{"formula": "Y4AuTeS2", "sg": "P2/m", "xc": "r2SCAN", "interband ε2 at 3 eV": 4.3, "interband ε2 at 5 eV": 6.2}
{"formula": "NbW3", "sg": "Fm-3m", "xc": "r2SCAN", "interband ε2 at 3 eV": 21, "interband ε2 at 5 eV": 22}